Within transition-state theory on rev-vdW-DF2//r2SCAN+rVV10, the reaction [C4H4N]* + MoO2Cl2 → Cl* + [C4H4N]MoO2Cl* at a full inhibitor layer of pyrrole (bound by pyrrole → C4H4N* + ½ H2; 3.9 per nm²), less one molecule per cell, on clean (100)-oriented TiN surface (cell footprint 1.78 nm², gas pressure set to 10 Pa) (remark: not checked against measurements; from a constrained structure, not a true saddle; no saddle was found; with estimated vibrations) is found to have a log10 of the site-normalized forward reaction rate in s⁻¹ at 400 °C, treating the reaction as irreversible of 4.2.

The reaction HfCl4 → HfCl3* + Cl* at a full inhibitor layer of (dimethylamino)trimethylsilane (bound by SiMe3(NMe2) → SiC5H14N* + ½ H2; 1.9 per nm²) on pristine Cu(110) (1.08 nm² surface unit cell) was studied in rev-vdW-DF2//r2SCAN+rVV10 (remark: not checked against measurements; from a constrained structure, not a true saddle; the inhibitors move aside, over an unknown barrier), where its apparent barrier (transition state vs. separated reactants) equals -0.24 eV, its barrier height measured from the adsorbed state equals 0.53 eV and its transition-state energy difference between the inhibited and uninhibited surfaces (inhibited − uninhibited, each at its best site) equals 0.98 eV.